First-principles data

formula; space group; system; functional; remark; energy of substitution [eV]
Rh2ZrSc; P4/mmm; niobium at the scandium position, site fraction 1/8; r2SCAN+SOC; -; 1.77
K2Na2SeTe; P4mm; Rb substituting for Na, 1 in 8; r2SCAN; -; 0.73
ZrHf6N7; C2/m; sulfur at the nitrogen position (site 3 of 4), site fraction 1/21; r2SCAN; doubtful; 2.61
AlCoMn2; F-43m; rhenium at the cobalt position, site fraction 1/8; r2SCAN+rVV10; doubtful; 0.44
In3GaSe4; Pmm2; Sn substituting for Ga, 1 in 4; HSE06+D3(BJ); doubtful: it includes the strain energy of another functional's geometry; 1.46
AlGa3N3As; Cm; zinc at the aluminum position (site 1 of 2), site fraction 1/4; LDA; doubtful: it includes the strain energy of another functional's geometry; 1.64
SnCu2MgTe4; I-42m; lead at the tin position, site fraction 1/4; MACE-MPA-0+D3(BJ) (machine-learned potential); -; 0.65
Al3Ga2In3As8; Cm; zinc at the gallium position (site 1 of 2), site fraction 1/6; HSE06; -; 1.06
TiS2; I41/amd; Pd substituting for Ti, 1 in 8; vdW-DF2; -; 3.95
Pd4HfScSi2; Amm2; indium at the silicon position (next to 6 Pd and 3 Sc), site fraction 1/8; r2SCAN; -; 1.07
Ga3NiRh2; P4/mmm; zinc at the gallium position (14-fold site), site fraction 1/12; OFR2; doubtful: it includes the strain energy of another functional's geometry; 0.02
Al4InPAs4; Imm2; magnesium at the aluminum position (site 2 of 4), site fraction 1/20; r2SCAN+D3(BJ)-ATM; -; 0.92
GeSi4C4Sn; Cm; bismuth at the germanium position, site fraction 1/5; r2SCAN; -; 1.99
ordered WSe1.5Te0.5; P1; sulfur at the selenium position (site 5 of 6), site fraction 1/12; rVV10; -; -0.61
NiBa3O4; R-3c; fluorine at the oxygen position (next to 6 Ba), site fraction 1/16; r2SCAN+rVV10; doubtful: it includes the strain energy of another functional's geometry; -1.59
chalcopyrite InCuTe2; -; cadmium at the indium position, site fraction 1/8; PET-OMat-S (machine-learned potential); -; 0.01
Ag8LaTe6; R-3; antimony at the silver position (7-fold site), site fraction 1/16; PBEsol; -; 0.49
BiLa4As2; P21/m; phosphorus at the arsenic position, site fraction 1/8; SevenNet-0 (machine-learned potential); -; -0.30
Lu2S2Te; Immm; P substituting for S, 1 in 10; r2SCAN; -; 3.15
ordered Cd0.5Zn0.5Se; I-42d; antimony at the selenium position, site fraction 1/16; PBEsol; -; 2.21
NiCo3; I4/mmm; gallium at the cobalt position (site 2 of 2), site fraction 1/24; r2SCAN; -; -0.27
Pt4S3Se3Te2; P1; antimony at the tellurium position (site 1 of 2), site fraction 1/4; HSE06+D3(BJ); -; 0.19
ordered MoSe0.5Te1.5; P2/m; arsenic at the selenium position, site fraction 1/4; HSE06; doubtful: it includes the strain energy of another functional's geometry; 1.38
MoW3Nb3Ta; R3m; hafnium at the tantalum position, site fraction 1/4; r2SCAN+SOC; -; 0.58
ZnAs2; P43212; indium at the zinc position, site fraction 1/16; PBEsol; -; 0.69
Magnéli phase Ti6O11; P-1; phosphorus at the oxygen position (site 1 of 11), site fraction 1/22; r2SCAN+D3(BJ)-ATM; doubtful: it includes the strain energy of another functional's geometry; 6.72
Y4SeS2; R-3m; Br substituting for S, 1 in 8; PET-OMat-S (machine-learned potential); -; 2.11
Cr23C6; Fm-3m; Zr substituting for Cr (12-fold site), 1 in 23; SevenNet-l3i5 (machine-learned potential); -; 0.75
Ti4AuAsN2; P-6m2; Sn substituting for As, 1 in 4; optB86b-vdW; doubtful: it includes the strain energy of another functional's geometry; 1.52
2H-TaS2; P63/mmc; Cl substituting for S, 1 in 16; LDA; doubtful: it includes the strain energy of another functional's geometry; -0.79
A15 AlMo3; -; tin at the aluminum position, site fraction 1/8; PBEsol; -; 1.04
LiCl; F-43m; Zn substituting for Li, 1 in 27; PBEsol; -; 3.82